First-principles data

zinc-blende GaAs in F-43m, vacancy of As next to a vacancy of Ga, charge +1, spin 1/2, about Cs symmetry, nucleus: As with 3 Ga at 2.41 to 2.44 Å, 3.63 Å from the atom with the most spin, mean of 2 alike; hybrid DFT (HSE06) (remark: sensitive to the k-mesh; the isotropic part lacks core polarization; in a test radical the isotropic part was over 25% off the all-electron value); A_iso(⁷⁵As): 131 MHz; ⁷⁵As anisotropic hyperfine constant b (A∥ = a + 2b): 17.3 MHz